Computed values

Ge–H bond of the SiGe model cluster Ge(SiH3)3–H oxidized by aqueous H2O2 in the presence of NH3, 3 extra waters included explicitly, relative to the preassociated etchant at 1 M, single-step oxidation path | r2SCAN-D4/SMD//B3LYP-D4 (remark: this method missed its lab check) | ΔGRC relative to isolated reactants (T = 25 °C): 29.5 kJ mol⁻¹ | Gibbs energy barrier ΔG‡ from separated reactants, new Ge-O and H-O bonds, cleaved Ge-H and O-O bonds and H transfer, 25 °C: 88.1 kJ mol⁻¹ | product-complex free energy at 25 °C, referenced to the free reactants: -317.8 kJ mol⁻¹
the aqueous cleavage of the Ge-Ge bond of Ge(GeH3)(OH)2-GeH3 (a cluster model of germanium) by HF, 1 further explicit water, etchant at 1 mol/L, direct path with no adduct | PBE0-D3(BJ)/SMD//B3LYP-D4 (remark: this method missed its lab check) | ΔGRC relative to isolated reactants (T = 25 °C): 13.0 kJ mol⁻¹ | Gibbs energy change ΔG at 25 °C on going from the separate reactants to the first transition state (in which Ge–F forms, Ge–Ge breaks and H is transferred): 177.3 kJ mol⁻¹ | Gibbs energy with respect to the infinitely separated reactants of the intermediate with the bond cleaved and a new group attached to the centre at 25 °C: 143.5 kJ mol⁻¹ | G_rel of the 2nd TS (H transfer, 25 °C, reference: reactants at infinite separation): 145.7 kJ mol⁻¹ | product-complex free energy at 25 °C, referenced to the free reactants: 1.3 kJ mol⁻¹
aqueous-phase attack of the HF2⁻ ion that cleaves the Si–N bond of Si(OH)3-NH2 (a cluster representing silicon nitride), 2 extra explicit H2O, [etchant] = 1 M, associative pathway | LC-ωPBE-D3(BJ)/SMD//B3LYP-D4 (remark: this method missed its lab check) | ΔGRC relative to isolated reactants (T = 25 °C): 13.4 kJ mol⁻¹ | activation free energy from the separated reactants to the first transition state (Si–F bond formation) at 25 °C: 41.4 kJ mol⁻¹ | G_rel of the intermediate (adduct, 25 °C, separated reactants as reference): -20.7 kJ mol⁻¹ | ΔG_TS2 relative to the free reactants (Si-N breaking, T = 25 °C): -1.8 kJ mol⁻¹ | product-complex free energy at 25 °C, referenced to the free reactants: -31.4 kJ mol⁻¹
breaking of the Si-O bond of Si(OH)3-OH by acid hydrolysis with H3O⁺ as the aqueous etchant, 6 extra explicit H2O, [etchant] = 1 M, associative pathway | r2SCAN-D4/SMD//B3LYP-D4 (remark: this method missed its lab check; probably too high, as the hydronium must stay beside the bond) | ΔGRC relative to isolated reactants (T = 25 °C): 8.0 kJ mol⁻¹ | Gibbs free energy at 25 °C of adduct intermediate Int1 referenced to the infinitely separated reactants: 56.3 kJ mol⁻¹ | ΔG of the second intermediate vs. separated reactants (adduct, 25 °C): 54.5 kJ mol⁻¹ | Gibbs free energy change from the isolated reactants to transition state 3 (silicon–oxygen bond scission) at 25 °C: 58.3 kJ mol⁻¹ | product-complex free energy at 25 °C, referenced to the free reactants: 10.8 kJ mol⁻¹
H3O⁺-mediated Sc–N bond hydrolysis in ScCl2(H2O)–NHSc(OH)2(H2O) (ScN cluster model) in aqueous solution, 3 extra explicit H2O, [etchant] = 1 M, hydrolysis pathway | PBE0-D3(BJ)/SMD//B3LYP-D4 (remark: this method missed its lab check; includes the metal's uptake of water; the metal may hold too few waters; forms with a further bridge, which can be much lower, were left out) | ΔGRC relative to isolated reactants (T = 25 °C): -112.3 kJ mol⁻¹ | Gibbs energy of the transition state relative to the separated reactants (Sc-N breaks and 2 H transfers, 25 °C): -53.3 kJ/mol | product-complex free energy at 25 °C, referenced to the free reactants: -159.0 kJ mol⁻¹
the aqueous oxidation of the Si-Si bond of SiH2(SiH3)-SiH3 (a cluster model of silicon) by H2O2, 6 further explicit waters, etchant at 1 mol/L, multistep oxidation | r2SCAN-D4/SMD//B3LYP-D4 (remark: this method missed its lab check) | ΔGRC relative to isolated reactants (T = 25 °C): 28.8 kJ mol⁻¹ | activation free energy from the separated reactants to the first transition state (Si–O bond formation) at 25 °C: 78.3 kJ mol⁻¹ | G(intermediate) − G(separated reactants) with the bond still intact at 25 °C: 76.3 kJ mol⁻¹ | Gibbs free energy change from the separate reactants to transition state 2 (Si–O bond formation, Si–Si and O–O bond rupture, H transfer) at 25 °C: 72.2 kJ mol⁻¹ | product-complex free energy at 25 °C, referenced to the free reactants: -447.2 kJ mol⁻¹
the aqueous cleavage of the Ge-H bond of GeH(SiH3)2-H (a cluster model of SiGe) by NH2O⁻, 3 further explicit waters, etchant at 1 mol/L, direct path with no adduct | PBE0-D3(BJ)/SMD//B3LYP-D4 (remark: this method missed its lab check) | ΔGRC relative to isolated reactants (T = 25 °C): 28.2 kJ mol⁻¹ | activation free energy ΔG‡ for Ge–H scission with Ge–O bond formation and 2 H transfers at 25 °C (referenced to infinitely separated reactants): 124.1 kJ mol⁻¹ | product-complex free energy at 25 °C, referenced to the free reactants: 38.8 kJ mol⁻¹
wet-etch cleavage of the Hf–O bond of Hf(OH)3–OZr(OH)3 (doped/mixed HfO2 cluster model) by OH⁻(aq), 3 extra explicit H2O, [etchant] = 1 M, hydrolysis pathway | ωB97M-V/SMD//B3LYP-D4 (remark: this method missed its lab check; includes the metal's uptake of water; the metal may hold too few waters; forms with a further bridge, which can be much lower, were left out) | ΔGRC relative to isolated reactants (T = 25 °C): -137.3 kJ mol⁻¹ | activation free energy ΔG‡ for breaking the Hf-O bond at 25 °C (referenced to infinitely separated reactants): -74.9 kJ mol⁻¹